| Compound | System | Method | Remark | Stable charge with the Fermi level at the VBM of 4H-SiC [e] | Stable charge with the Fermi level at the CBM of 4H-SiC [e] |
|---|---|---|---|---|---|
| interstitial O near the interface of SiO2 on the polar faces of 4H-SiC | 3.9 Å into the amorphous SiO2 from interface 2, the C face, (000-1), of 4H-SiC against SiO2, bonded to 2 Si at charge 0, bonded to 2 Si at charge -2 | HISS | one site in one model; shallow levels aren't counted; includes a wider rearrangement of the stack; its rebonding leaves an atom further out short of a bond; the defect moves or rebonds away from this site; its depth differs with its charge | 0.00 | -2 |